According to r2SCAN+rVV10, SbS2 [P-3m1, no. 164] has a V/N of 23.5 Å³ per atom.

According to r2SCAN+rVV10, AlIn3Cs4Si2P8 [P222, no. 16] has a V/N of 27.7 Å³ per atom.